Simulation summary

vdW-DF2 run on hexagonal Mg₃BN₃, point defect Cr_Mg (4-fold site), site fraction 1/18 (remark: doubtful: it includes the strain energy of another functional's geometry) finished: substitution energy = 3.01 eV